Computed values

cubic MgRu4Zr (F-43m, #216), +2% biaxial strain in the (001) plane | DFT (r2SCAN) | volume: 16.1 Å³ per atom
tau-MnAl (P4/mmm) | SCAN | volume: 13.2 Å³ per atom